Simulation summary

With HSE06 on r2SCAN geometries, we obtain for an O atom (bonded to 2 In, 1 Ga and 1 Zn; 3.46 Å from the defect) at an O vacancy holding one H (charge -1; as H on metal; the missing O was bonded to 2 In, 1 Ga and 1 Zn; nearest metals In at 1.6 Å, In at 2.0 Å, Zn at 2.2 Å, Ga at 3.3 Å and Ga at 3.4 Å) in amorphous InGaZnO4 (remark: such values missed their lab check; a learned potential made the glass; metals trap two of the electrons, and in HSE06 such forms are almost never as stable as charge +1) a quadrupole coupling C_Q of ¹⁷O of -2.35 MHz.